Compound	Symmetry	Case	Functional	Surface energy σ [J/m2]
Sn2O3	R-3	(0001) surface	r2SCAN+rVV10	0.1